Computed values

| Formula | Symmetry | System | Functional | Surface formation energy [J m-2] |
|---|---|---|---|---|
| ThCr2Si2-type KNi$_{2}$Se$_{2}$ (001) surface | #139 | spin polarization neglected | PBE | 0.31 |